r²SCAN gives a Ga atom (neighbours O at 1.82, 1.83, 1.88 and 1.88 Å; nearest metal Ga at 3.00 Å) in amorphous phase of InGaZnO₄ (3 K/ps quench) (quenched, defect-free, sample ID 4) (remark: not checked against measurements; a learned potential made the glass) an initial-state Ga 1s core-level binding energy shift relative to the Ga average in the defect-free film of 0.06 eV.